{"formula": "Zn3SeS2", "sg": "I-4m2", "xc": "r2SCAN meta-GGA", "formation energy from the elements [eV per atom]": -0.93}
{"formula": "orthorhombic HfCd", "sg": "Cmcm", "xc": "DFT (PBEsol)", "formation energy from the elements [eV per atom]": 0.00}
{"formula": "Ba2Ag2ZnO2Se2", "sg": "Cmce", "xc": "r2SCAN meta-GGA", "formation energy from the elements [eV per atom]": -1.61}
{"formula": "cubic BaPb6Cu2S8", "sg": "P4332", "xc": "r2SCAN meta-GGA", "formation energy from the elements [eV per atom]": -0.75}
{"formula": "Y3Bi13O24", "sg": "R3", "xc": "r2SCAN meta-GGA", "formation energy from the elements [eV per atom]": -1.76}
{"formula": "trigonal LiHfSnP3", "sg": "P-3m1", "xc": "r2SCAN+rVV10", "formation energy from the elements [eV per atom]": -0.64}
{"formula": "monoclinic TiTe2O6", "sg": "C2", "xc": "HSE06 hybrid DFT", "formation energy from the elements [eV per atom]": -1.63}
{"formula": "trigonal Zr5Cd2B8Bi", "sg": "P3m1", "xc": "r2SCAN meta-GGA", "formation energy from the elements [eV per atom]": -0.80}
{"formula": "orthorhombic SiBCP", "sg": "Pmm2", "xc": "r2SCAN+rVV10", "formation energy from the elements [eV per atom]": -0.36}
{"formula": "Zr4N5", "sg": "C2/m", "xc": "r2SCAN meta-GGA", "formation energy from the elements [eV per atom]": -1.85}
{"formula": "chalcopyrite ZnSnN2", "sg": "I-42d", "xc": "r2SCAN meta-GGA", "formation energy from the elements [eV per atom]": -0.08}
{"formula": "monoclinic Ca2O(SO4)", "sg": "P21/c", "xc": "r2SCANh", "formation energy from the elements [eV per atom]": -2.57}